The etch step (*O)3Si(NH2) + H2O(g) → (*O)3Si(OH) + NH3(g) (H2O replacing NH2) on α-cristobalite SiO2(101) with a surface NH2 density of 4.9 nm⁻² (cell area 1.63 nm²) was studied in HSE06-D3(BJ)//r2SCAN+rVV10 with a ωB97M-V cluster correction (remark: not checked against measurements; a better way to the gas may need less; the surface is metastable, as it has a lower form), where its desorption energy of the gaseous product equals 0.26 eV.

Within r2SCAN+rVV10, the etch step (*N)2(*NH)Si(OH) + HF(g) + NH3(g) → (*N)(*NH)SiF(OH) + *NH + NH3(g) (HF breaking the Si-N back bond (to *N), with NH3 as the proton's relay) on (0001)-oriented β-Si3N4 covered by OH and NH species at respective areal densities of 6.0 and 6.0 per nm² (cell area 1.50 nm²) (remark: not checked against measurements; a better way to the gas may need less; the surface is metastable, as it has a lower form) is found to have a desorption energy of the gaseous product of 0.36 eV.